DFT results

When Ac₂H₂SeS [P-3m1, #164] is calculated with r²SCAN, the average Bader volume of Ac is 23.6 Å³, the average Bader volume of H is 9.4 Å³, the average Bader volume of Se is 32.6 Å³ and the average Bader volume of S is 28.6 Å³.
When Sc2Co2Si [Immm] is calculated with r²SCAN, the average Bader volume of Sc is 11.0 Å³, the average Bader volume of Co is 17.5 Å³ and the average Bader volume of Si is 19.3 Å³.
When CsGaAl2I8 [R-3] is calculated with r2SCAN+rVV10, the average Bader volume of Cs is 42.3 Å³, the average Bader volume of Ga is 24.9 Å³, the average Bader volume of Al is 6.8 Å³ and the average Bader volume of I is 52.3 Å³.
We ran r²SCAN on V₄CSe₅ [C2/m, #12] and found that its average Bader volume of V is 9.5 Å³, its average Bader volume of C is 12.1 Å³ and its average Bader volume of Se is 25.8 Å³.